Calculated properties

1. rubidium zinc phosphate in P2<sub>1</sub>: r2SCAN+rVV10 formation energy -2.3 eV/atom
2. F<sub>3</sub>H<sub>2</sub>O in P2: r2SCAN+rVV10 formation energy -1.1 eV/atom